We ran optB88-vdW//rev-vdW-DF2 on the reaction Co(CH2CHCH2)(CO)3(g) + 2 Al(CH3)2Cl(g) → CoAl(s) + Al(CH3)Cl2(g) + CH3CHCH2(g) + 3/2 C2H4(g) + 3 CO(g) + H2(g) (remark: this method missed its lab check, putting depositions too far uphill) and found that its reaction energy (electronic) is 2.57 eV, its Gibbs free energy change at 200 °C for gaseous reactants and products each at 1 bar is -0.41 eV, its Gibbs free energy change at 300 °C for gaseous reactants and products each at 1 bar is -0.95 eV and its Gibbs free energy change at 400 °C for gaseous reactants and products each at 1 bar is -1.50 eV. We ran r2SCAN+rVV10 on bis(dimethylamino)dimethylsilane adsorbed on amorphous Al₂O₃ with 7.2 OH/nm² (1.11 nm² surface unit cell) (remark: one patch of a glass that a learned potential made; the slab has a lower form) and found that its shortest N–Al distance between the molecule and the surface (N in the molecule, Al in the surface) is 2.14 angstrom, its shortest N–H distance between the molecule and the surface (N in the molecule, H in the surface) is 1.72 angstrom, its maximum adsorption-induced Si–N bond stretching in the molecule is 6 % and its net Bader charge on the adsorbed molecule is 0.06 e. When Cl⁻ production by DEA to gas-phase PtOCl with PtO as the neutral fragment is calculated with CCSD(T)//ωB97X-D3(BJ) (remark: not checked against measurements; some of this molecule's thresholds have a large triples correction; a ground state's spin is unsure), the thermochemical threshold at 0 K is -0.22 eV. When OH adsorbed on Ir(111)-(2×2)-O with 0.25 ML O in fcc hollows (molecular adsorbate, areal density 0.98 nm⁻²) is calculated with vdW-DF2, the shortest bond from adsorbate O to surface Ir is 2.01 angstrom. We ran r2SCAN+rVV10//rev-vdW-DF2 on the reaction Cu(Me-amd)* → Cu* + Me-amd* on Al-terminated θ-CuAl2(001) (Me-amd: N,N'-dimethylacetamidinate) (remark: the same calculation in rev-vdW-DF2 missed its lab check; no saddle, as the path falls straight to the products) and found that its barrier along the proposed path, relative to the adsorbed reactant is 0.43 eV and its apparent activation energy along the proposed path, relative to the reactant in the gas phase is -4.40 eV. We ran CCSD(T)//ωB97X-D3(BJ) on the dissociative (e,2e) ionization of gas-phase ZrF₃(NH₂) to NH₂⁺ and neutral ZrF₃ (remark: not checked against measurements) and found that its thermochemical threshold at 0 K is 15.50 eV. When fluorine incorporated in place of oxygen in an amorphous oxide of In, Ga and Zn in the atomic ratio 5:1:6 (O position, pre-defect bond distances (Å): 2.03 (In), 2.05 (Zn), 2.09 (In), 2.44 (Zn), EC − EF = 0, ref. ½F₂ and ½O₂) is calculated with HISS (remark: a learned potential made the glass; not checked against measurements; one site in one model; in a larger cell the conduction band may take its electrons), the E_form, charge state -1 is 0.40 eV. We ran r2SCAN with semicore states on an O atom (bonded to 2 Ga and 2 Zn at 1.89 to 2.25 Å) in In-Ga-Zn oxide (amorphous, 1:3:2 metal atomic ratio) (pristine structure from quench run 4) (remark: such values missed their lab check; a learned potential made the glass) and found that its ¹⁷O quadrupole coupling constant (C_Q) is -2.40 MHz. We ran transition-state theory on optB88-vdW//r2SCAN+rVV10 on the reaction O-H* + HfCpCl3 → O-HfCl3* + CpH (HfCpCl3 = trichloro(cyclopentadienyl)hafnium) at a full inhibitor layer of (dimethylamino)trimethylsilane (bound by SiMe3(NMe2) + H* → SiC3H9* + C2H7N; 2.8 per nm²) on amorphous SiO₂ with 4.1 OH/nm² (1.45 nm² supercell, gas pressure 10 Pa) (remark: not checked against measurements; a higher saddle may lie on the way; one patch of a glass that a learned potential made; the slab has a lower form; with estimated vibrations) and found that its log10 of net reaction events per site per second at 150 °C, disregarding competing reactions is -27.5, its log10 of net reaction events per site per second at 250 °C, disregarding competing reactions is -22.7 and its log10 of net reaction events per site per second at 350 °C, disregarding competing reactions is -19.4. When a Zn atom (bonded to 4 O; 2.69 Å from the defect) (the lower in coupling of 2 such) at interstitial H (charge -1; as H on metal; nearest metals Zn at 1.6 Å, Zn at 1.7 Å, Zn at 2.7 Å, Zn at 2.7 Å and Zn at 2.8 Å) in amorphous In-Zn-O with In:Zn = 1:5 is calculated with HSE06 on r2SCAN geometries (remark: such values missed their lab check; a learned potential made the glass; usually not the lowest form at this charge), the ⁶⁷Zn NQCC (C_Q) is -16.7 MHz. We ran transition-state theory with Eckart tunneling on r2SCAN-D4//ωB97X-D3(BJ) on the gas-phase reaction HN(CH3)2 + cyclo[CH2SiH2CH2SiH2] → CH3N(CH3)SiH2CH2SiH2CH3 (second reactant: a molecular model of a carbosilane ring of two Si; surface modeled: a low-k organosilicate) (remark: not checked against measurements) and found that its log10 of the high-pressure-limit rate constant (cm³ molecule⁻¹ s⁻¹) at 100 °C is -28.0, its log10 of the high-pressure-limit rate constant (cm³ molecule⁻¹ s⁻¹) at 200 °C is -25.2, its log10 of the high-pressure-limit rate constant (cm³ molecule⁻¹ s⁻¹) at 300 °C is -23.3 and its log10 of the high-pressure-limit rate constant (cm³ molecule⁻¹ s⁻¹) at 400 °C is -21.9. We ran LAK on r2SCAN geometries on an In atom (neighbours O at 2.10, 2.11, 2.13, 2.17 and 2.21 Å; nearest metal Zn at 3.16 Å; 5.15 Å from the defect) at an O vacancy holding one H (charge 0; as H on metal; the missing O was bonded to 1 In, 1 Ga and 1 Zn; nearest metals In at 1.9 Å, Zn at 2.0 Å, Ga at 2.3 Å, In at 2.8 Å and In at 3.5 Å) in amorphous InGaZnO4 (remark: a learned potential made the glass; it may ionize in a larger cell; this form is never the stable one in HSE06) and found that its s contribution to the local spin moment in the PAW sphere is 0.006 electrons, its l = 1 projected spin population in the atom's PAW augmentation sphere is 0.001 electrons and its d-orbital spin population in the atom's PAW sphere is 0.001 electrons. We ran rev-vdW-DF2 on Pd substituting for one Si atom at a depth of 0.6 Å in Si-terminated C54 TiSi₂(111) (axis convention a < b < c) (remark: the clean surface is partly reconstructed; metastable, as a structure with a displaced host atom lies lower) and found that its h_Pd above the clean-surface top atomic plane is 0.10 angstrom, its off-site displacement of Pd is 0.78 angstrom, its closest palladium–silicon contact distance is 2.41 angstrom, its closest palladium–titanium contact distance is 2.56 angstrom, its Bader charge of the palladium atom is -0.72 e and its largest host-lattice atomic displacement u_max is 0.32 angstrom. When the gas-phase electron–InCl₃(OH₂) collision process yielding the InCl₂(OH₂)⁺ fragment ion, a neutral Cl atom and 2 free electrons is calculated with r2SCAN-D4//ωB97X-D3(BJ) (remark: not checked against measurements), the thermochemical threshold at 0 K is 11.15 eV. We ran HSEsol on interstitial H in Cu2O (space group Pn-3m) (in its lowest form at each charge) (remark: not checked against measurements) and found that its relaxation volume of the defect with charge 0 is 2.1 Å3. When O interstitial in an amorphous HfO₂ stack between TiN(001) electrodes with 5.2 nm⁻² excess O (N = 8.6×10¹³ cm⁻², 1.8 Å from the electrode's outermost plane at interface 2) is calculated with HSE (remark: one site in one model; the defect moves or rebonds away from this site), the Bader charge transfer from defect to electrode, in electrons gained by the electrode is -0.95 and the Bader partial charge of O is -1.24 e. We ran r2SCAN+rVV10 on the reaction Ge2H6(g) + H* → GeH3* + GeH4(g) (exchange with a surface group; the molecule's Ge atom gives one of its own H atoms to the leaving group, and takes the surface's) at a surface Ge atom on H-covered Ge(001)-2×1 (2.56 nm² cell) and found that its length of the newly formed Ge-Ge bond in the product is 2.42 angstrom and its Ge–H distance for the bond formed in the reaction, in the product is 1.53 angstrom. We ran PBEsol on HSE06 geometries on Ta on Si's site in diamond cubic Si (space group Fd-3m) (charge 0, spin 1/2, about D2d symmetry, nucleus: Si with 3 Si at 2.35 Å and 1 Ta at 2.51 Å, 2.51 Å from the atom with the most spin, mean of 4 alike) (remark: the isotropic part lacks core polarization) and found that its ²⁹Si isotropic hyperfine coupling constant is 20.2 MHz and its A_dip(²⁹Si) (A∥ = A_iso + 2A_dip) is 0.51 MHz. We ran ωB97M-V//ωB97X-D3(BJ) on the gas-phase dissociation B(iPr)Cl2⁺ → BCl2⁺ + iPr (remark: not checked against measurements) and found that its ΔE_diss(0 K) is 1.62 eV. We ran r2SCAN with HSE06 band edges on the P interstitial in tetragonal lead titanate (optimal growth conditions for doping, P at -2.64 eV on a chemical-potential scale where the pure element is 0) (remark: a lower state may be missing; not checked against measurements) and found that its charge-state +3 formation energy (EF at the VB maximum) is -0.51 eV, its charge-state +1 formation energy (EF at the VB maximum) is 4.76 eV, its charge-state 0 formation energy (EF at the VB maximum) is 6.89 eV, its charge-state -1 formation energy (EF at the VB maximum) is 8.79 eV and its ΔHf (EF = E_VBM + Eg/2) is 4.08 eV. We ran ωB97M-V/SMD//B3LYP-D4 with no outer waters on aqueous [BF(OH)3]⁻ (tetrahedral, singlet) and found that its IAO net charge q(B) is 0.96 e, its Knizia IAO charge on the ligated F atom is -0.58 e, its mean IAO charge of the hydroxo ligands is -0.46 e and its intrinsic atomic orbital (IAO) charge of the most positive hydrogen is 0.389 e. When an O atom (bonded to 2 In and 2 Ga at 2.04 to 2.19 Å) in amorphous In-Ga-Zn oxide (In:Ga:Zn = 1:2:1) (defect-free, quenched sample 2) is calculated with r2SCAN with semicore states (remark: such values missed their lab check; a learned potential made the glass), the ¹⁷O quadrupole coupling constant (C_Q) is -2.29 MHz. We ran scalar-relativistic r2SCAN on the gallium–hafnium neutral-atom pair in isolation (energetically lowest electronic state obtained) and found that its energy of the second-lowest electron configuration found relative to the lowest at r = 1.2 Å is 0.27 eV, its energy of the second-lowest electron configuration found relative to the lowest at r = 1.3 Å is 0.14 eV, its energy of the second-lowest electron configuration found relative to the lowest at r = 1.4 Å is 0.50 eV, its energy of the second-lowest electron configuration found relative to the lowest at r = 1.5 Å is 0.72 eV, its energy of the second-lowest electron configuration found relative to the lowest at r = 1.6 Å is 0.74 eV and its energy of the second-lowest electron configuration found relative to the lowest at r = 1.8 Å is 0.28 eV. When a Hf atom (bonded to 4 Cl, and to O and F of the surface) of intact adsorbed HfCl4 on (001) facet of monoclinic-phase HfO₂, fluorinated to 7.6 bridging F per nm² (adsorbate coverage of 0.95 per nm²) is calculated with r2SCAN ΔSCF on r2SCAN+rVV10 geometries (remark: not checked against measurements; one of several forms of this termination; the surface is metastable, as it has a lower form; less sure for a transition metal in a compound), the ΔEB(Hf 4f7/2) relative to Hf bound to 4 Cl in HfCl₄(g) is -1.23 eV, the Hf 4f7/2 XPS shift due to initial-state effects, relative to Hf with 4 bonded Cl neighbors in HfCl₄ vapor is -0.15 eV and the final-state effect on the Hf 4f7/2 core-electron binding energy shift from Hf bonded to 4 Cl in gaseous HfCl₄ is -1.08 eV. We ran HSE06-D3(BJ)//r2SCAN+rVV10 with a ωB97M-V cluster correction on the reaction AsH3(g) → AsH2* + H* (dissociative adsorption) at two bonded surface atoms (bare Ge and bare Ge) on otherwise H-saturated Si(110) (surface cell area 1.25 nm²) (remark: r2SCAN+rVV10 missed its lab check on barriers) and found that its activation energy with respect to the adsorbed reactant is 0.93 eV, its relative energy of the transition state (zero = separated reactants) is 0.17 eV and its reverse activation barrier Ea(rev) is 2.17 eV. When a surface Co atom (bonded to 9 Co, and to Cl of the adsorbate; level with the adsorbate-free surface's top heavy atom; one of 3 alike) beside reacted MoO2Cl2 (split into ClMoO2 (on Co) and Cl (on Co)) on clean (0001) surface of cobalt (adsorbate coverage of 1.19 per nm²) is calculated with r2SCAN+rVV10 (remark: other products may be lower), the lower end of the Co–Co bond-length range is 2.39 angstrom, the maximum Co–Co bond length is 2.55 angstrom and the cobalt–chlorine bond distance to the adsorbate is 2.30 angstrom. We ran ωB97M(2)//PBE0-D3(BJ) on the gas-phase reaction In(OMe) → In + OMe (remark: not checked against measurements; spin-orbit coupling is treated only roughly) and found that its bond dissociation enthalpy at 298 K is 335.1 kJ/mol. When the gas-phase dissociative ionization e⁻ + InEtCl2 → InEtCl + Cl⁺ + 2 e⁻ is calculated with CCSD(T)//ωB97X-D3(BJ) (remark: not checked against measurements), the thermochemical threshold at 0 K is 16.79 eV. When the aqueous cleavage of the Sn-O bond of Sn(OH)3-OGa(OH)2(H2O) (a cluster model of an oxide of In, Ga, Zn or Sn, such as IGZO or ITO) by F⁻ (3 added explicit waters, c(etchant) = 1 mol/L, via initial addition of the new group to the metal) is calculated with ωB97M-V/C-PCM//B3LYP-D4 (remark: this method missed its lab check; includes the metal's uptake of water; the metal may hold too few waters; forms with a further bridge, which can be much lower, were left out), the G_rel of the reactant complex (RC) at 25 °C, with the infinitely separated reactants set to zero is -85.0 kJ/mol, the ΔG‡(TS1) vs. separated reactants (Sn–F formation + H transfer, 25 °C) is -54.9 kJ/mol, the Gibbs free energy of the intermediate (bond intact, new non-water ligand on the metal) relative to the separated reactants at 25 °C is -109.7 kJ/mol, the free energy of the second transition state (Sn–O bond breaking) relative to the isolated reactants at 25 °C is -62.0 kJ/mol and the Gibbs free energy of the product complex relative to the separated reactants at 25 °C is -90.3 kJ/mol. We ran HSE06 on r2SCAN geometries on a Zn atom (bonded to 5 O at 1.99 to 2.22 Å) in amorphous In-Ga-Zn oxide (In:Ga:Zn = 2:3:1) (defect-free, quenched sample 2) (remark: such values missed their lab check; a learned potential made the glass) and found that its ⁶⁷Zn NQCC (C_Q) is 27.4 MHz. We ran HSE on the tetragonal (P42/nmc) phase of HfO₂ doped with Ca on 6.25% of cation sites, with 3.12% of the O sites vacant for charge compensation (no applied stress, one SQS realization with cell contents Hf₃₀Ca₂O₆₂) (remark: not checked against measurements; the tetragonal cell is distorted, and is tetragonal only on average) and found that its orientationally averaged ε∞ is 4.32. We ran optB88-vdW//r2SCAN+rVV10 on trimethoxy(propyl)silane adsorbed on model native oxide of W: a-WO₃, 4.1 OH nm⁻² (1.46 nm² surface unit cell) (remark: not checked against measurements; one patch of a glass that a learned potential made) and found that its non-dissociative adsorption energy (negative if bound) is -1.41 eV.